Calculated properties

[SevenNet-0 (machine-learned potential)] trigonal PbSi7C8 [P3m1]: lowest optical-branch frequency at the BZ center (negative for an imaginary mode) = 57.96 cm⁻¹
[PET-OMAD-S (machine-learned potential)] TaS2, two-dimensional crystal, isotropic in-plane strain of -2.4%: lowest optical-branch frequency at the BZ center (negative for an imaginary mode) = 239.2 cm⁻¹
[PET-MAD-S 1.6 (machine-learned potential)] rhombohedral SbAlNP [R3m]: lowest optical-branch frequency at the BZ center (negative for an imaginary mode) = 106.2 cm⁻¹
[GFN1-xTB (tight binding)] orthorhombic ordered AlP0.5As0.25Sb0.25 [Pmm2], uniaxial [010] strain of +1%: lowest optical-branch frequency at the BZ center (negative for an imaginary mode) = 38.42 cm⁻¹
[PET-OMAD-S (machine-learned potential)] CaZn2NSb [Pmmm]: lowest optical-branch frequency at the BZ center (negative for an imaginary mode) = 71.17 cm⁻¹
[LDA] rhombohedral ordered Ge0.25Si0.75 [R3m], (0001) plane strained biaxially by +2%, remaining dimensions unchanged: lowest optical-branch frequency at the BZ center (negative for an imaginary mode) = 96.87 cm⁻¹
[rSCAN] Ca3CSe [Pm-3m]: lowest optical-branch frequency at the BZ center (negative for an imaginary mode) = -49.17 cm⁻¹
[SevenNet-l3i5 (machine-learned potential)] FeCo2Pd [P2/m]: lowest optical-branch frequency at the BZ center (negative for an imaginary mode) = -69.98 cm⁻¹
[PET-OMAD-S (machine-learned potential)] cubic ordered Mg0.75Zn0.25O [Pm-3m], +3.6% [001]/[110] shear strain: lowest optical-branch frequency at the BZ center (negative for an imaginary mode) = 178.9 cm⁻¹
[GGA-PBEsol] MgScSe2I [I-4m2], at 3 GPa: lowest optical-branch frequency at the BZ center (negative for an imaginary mode) = 17.04 cm⁻¹
[PET-MAD-S 1.6 (machine-learned potential)] cubic Cu6CdCl8 [Fm-3m]: lowest optical-branch frequency at the BZ center (negative for an imaginary mode) = -75.91 cm⁻¹
[MACE-MPA-0 (machine-learned potential)] Sc3InN4 [Pm-3m], at 20 GPa: lowest optical-branch frequency at the BZ center (negative for an imaginary mode) = 173.2 cm⁻¹